Computed values

evGW0@PBEsol run on RbBrCl2 (No. 166), I_{Br} defect, 1/12 substitution finished: calculated maximum gap around the Fermi energy = 5.157 eV, calculated energy gap between occupied and unoccupied states = 5.157 eV
DFT (r2SCAN) run on Si7C5Ge2 (No. 119) finished: lattice constant a = 3.242 Å, c lattice constant = 33.87 Å
DFT (r2SCAN) run on MgNiSn2 intermetallic (No. 65), Pd_{Ni} defect, 1/9 substitution finished: lattice constant a = 4.609 Å, unit cell dimension b = 11.96 Å, c lattice constant = 3.096 Å, mean dopant–neighbour distance over the 10 closest atoms = 2.798 Å, ΔV/V (per-atom volumes) = 0.833 %
LDA+SOC run on vanadium tungsten selenide (VW3Se8) (No. 25), Va_{W}^{0} defect (site 1 of 3), 24 atoms per supercell finished: density of electronic states g(E) within roughly 0.4 eV on either side of the Fermi level = 0.384 states/eV per atom
DFT (PBEsol) run on ZrSn3S4Se4 (C2/m), I substituting for S (next to 2 Sn and 1 Zr), 1 in 8 finished: density of electronic states g(E) within roughly 0.4 eV on either side of the Fermi level = 0.208 states/eV per atom
SevenNet-0 (machine-learned potential) run on yttrium aluminum niobium oxide (YAlNb2O8) (No. 5) finished: E_f = -2.8 eV/atom
DFT (r2SCAN) run on ZrBrCl, Se substituting for Cl in a sheet, 12.5% Se finished: cell spin magnetic moment = 1 μB, highest spin magnetic moment among all atomic sites = 0.532 μB
hybrid DFT (HSE06) run on Pt2CuAl intermetallic (No. 139) finished: density of electronic states g(E) within roughly 0.4 eV on either side of the Fermi level = 0.198 states/eV per atom
DFT (r2SCAN) run on cesium copper fluoride (CsCuF3) (No. 127), (101) surface, 11.7 Å thick film (remark: doubtful) finished: highest spin magnetic moment among all atomic sites = 0.770 μB
r²SCAN+D3(BJ) run on calcium gold tin nitride (Ca4AuSnN2) (No. 38), (110) surface, 4.3 Å thick film finished: γ_surf = 1.1 J/m^2
DFT (PBEsol) run on La5P4S (No. 12), Se_{P} defect (site 1 of 2), 1/12 substitution finished: density of electronic states g(E) within roughly 0.4 eV on either side of the Fermi level = 0.278 states/eV per atom
DFT (PBEsol) run on Sr8RhAu2 (C2/m), Ag substituting for Au, 1 in 6 finished: density of electronic states g(E) within roughly 0.4 eV on either side of the Fermi level = 0.691 states/eV per atom
hybrid DFT (HSE06) run on yttrium aluminum selenide (Y4AlSe2) (No. 63), (010) surface, 13.2 Å thick film finished: WF = 2.9 eV
G0W0+BSE run on PbSb2O6-type CaSb2O6 (No. 162) finished: ground-state direct-exciton binding energy = 0.852 eV, first bright exciton energy E_X = 5.184 eV, 589 nm refractive index with excitonic contributions included = 1.835
DFT (PBEsol) run on CsTl2NbTe4 (I-42m), (100) surface, 20.5 Å film finished: γ_surf = 0.2 J/m^2
DFT (PBEsol) run on niobium tungsten oxide (NbWO4) (No. 109) finished: E_f = -2.3 eV/atom